DFT results

Task: estimate the r2SCAN+rVV10 result for perovskite-structured SrSnO3 ((001) film at -3% biaxial strain, space group I4/mcm, pseudocubic axes a ≤ b) (remark: this method missed its lab check; r2SCAN+rVV10 missed a lab check of how strain shifts anatase's soft mode).
Answer: soft-mode wavenumber along a 147 cm⁻¹, soft phonon frequency for polarization along b 147 cm⁻¹, soft-mode wavenumber along c 264 cm⁻¹, fractional soft-mode contribution to ε_ion along a 0.40, soft-mode fraction of the ionic dielectric constant along b 0.40 and soft-mode fraction of the ionic dielectric constant along c 0.84

Task: estimate the HSE06 ΔSCF on r2SCAN+rVV10 geometries result for an F atom (bonded to Si; F-Si 1.65 Å; one of 2 alike) of intact adsorbed SiF4 on β-Si3N4(0001) (6.0 NH2/nm², 6.0 NH/nm²) (coverage 0.67 per nm²) (remark: its lab check passed, but had no case like this).
Answer: BE(F 1s) relative to E_vac of the surface prior to adsorption (single-line experimental calibration) 689.43 eV